First-principles data

formula  symmetry  functional  remark  result
Mg$_{2}$SiTe$_{4}$  I$\bar{4}$2m, tetragonal  vdW-DF  -  heat of formation -0.56 eV/atom
alpha-Zr  -  optB88-vdW  -  basal-plane ρλ 15.49 10⁻¹⁶ Ω m²; ρ × λ parallel to the c axis 10.78 10⁻¹⁶ Ω m²
CrGe  P213  HISS  -  average DOS within approximately ±0.2 eV of the Fermi level 0.388 states/eV per atom; near-E$_{F}$ spin polarization -5.17 %; max. atomic spin moment m$_{s}$ 3.899 Bohr magnetons
K$_{2}$PdClBr$_{3}$  Amm2, orthorhombic  DFT-PBEsol  -  lowest optical-branch frequency at the BZ center (negative for an imaginary mode) 46.50 cm^-1
FeCo$_{4}$Pd  P2/m, monoclinic  DFT-r2SCAN  -  heat of formation 0.01 eV/atom
h-TiAl$_{2}$  -  DFT (LDA)  -  lowest optical-branch frequency at the BZ center (negative for an imaginary mode) 224.9 cm^-1
YRhPO  P4/nmm, tetragonal  rSCAN  -  heat of formation -2.27 eV/atom
RbIBrCl  R3m, rhombohedral  r²SCAN+D3(BJ)-ATM  -  highest Γ-point phonon frequency of the simulation cell 232.6 cm^-1
K$_{2}$HSeI  P2$_{1}$/m, monoclinic  TASK  -  computed minimum direct band gap 5.660 eV
KNaLiP  R3m, rhombohedral  DFT-r2SCAN  -  volume 26.4 Å^3/atom
Hf$_{3}$Zn$_{2}$In  P4/mmm, tetragonal  r²SCAN-L  -  volume 19.0 Å^3/atom
Mg3HgO4  P-6m2  DFT-r2SCAN  doubtful: the gap is so narrow that the bands may be inverted  average electron effective mass 0.13 m0